DFT results

Q: What does rev-vdW-DF2 give for cyclo[C(CH2CH3)CH2CH2CHCH]* → EtCpH* + H* on Ir(100) (EtCpH: 1-ethylcyclopentadiene) (remark: this method missed its lab check)?
A: The activation energy (Ea) relative to the adsorbed reactant state is 0.09 eV.

Q: What does RPBE//rev-vdW-DF2 give for the reaction Ni(CH3N(CH3)CH2CHN(CH3)CH3)* → Ni* + CH3N(CH3)CH2CHN(CH3)CH3* on Ni/Si-terminated NiSi(010) (axes b < a < c)?
A: The activation energy (Ea) relative to the adsorbed reactant state is 0.59 eV.

Task: estimate the r2SCAN+rVV10//rev-vdW-DF2 result for Al(C2H5)3Cl* → Al(C2H5)2Cl* + C2H5* on Al/Ru-terminated RuAl(110) (remark: the same calculation in rev-vdW-DF2 missed its lab check; a bond is so stretched that an adsorbate may be little more than its pieces; the slab's lower magnetic state isn't used).
Answer: activation energy (Ea) relative to the adsorbed reactant state 0.54 eV

Task: estimate the rev-vdW-DF2 result for the reaction Si2H6* → SiH3SiH2* + H* on Mo(110) precovered with 3.6 Br per nm² (1.12 nm² cell) (remark: this method missed its lab check on clean surfaces' barriers; an adsorbate has partly split; it may split as it lands; a reactant or product has no intact minimum; further bonds break past the saddle).
Answer: activation energy (Ea) relative to the adsorbed reactant state 0.04 eV

Task: estimate the rev-vdW-DF2 result for the reaction Rh(cod)(Cp)* → Rh(cod)* + (Cp)* on Rh(100) (cod: 1,5-cyclooctadiene) (remark: this method missed its lab check; the path may rise further; only an estimate, as no saddle converged).
Answer: activation energy (Ea) relative to the adsorbed reactant state 0.70 eV and ETS relative to the gas-phase reactant -1.28 eV

Q: What does rev-vdW-DF2 give for HCOOH* decomposition into HCO* and OH* on the Ru(0001) surface carrying 1.9 chd per nm² (1.59 nm² cell, chd: 1,3-cyclohexadiene) (remark: this method missed its lab check on clean surfaces' barriers)?
A: The activation energy (Ea) relative to the adsorbed reactant state is 0.24 eV.

Q: What does RPBE//rev-vdW-DF2 give for the reaction Co(iPr-dad)2* → Co(CH3CH(CH3)NCHCNCH(CH3)CH3)(iPr-dad)* + H* on Co/Si-terminated CoSi2(110) (iPr-dad: 1,4-diisopropyl-1,4-diazabutadiene) (remark: the reactant is unbound in this method, so this means little)?
A: The activation energy (Ea) relative to the adsorbed reactant state is 1.15 eV.

Task: estimate the RPBE//rev-vdW-DF2 result for CH3OH* dissociating to CH3* + OH* on Si/Ti-terminated C54 TiSi2(131) in the a < b < c axis convention.
Answer: activation energy (Ea) relative to the adsorbed reactant state 1.20 eV and ETS relative to the gas-phase reactant 0.43 eV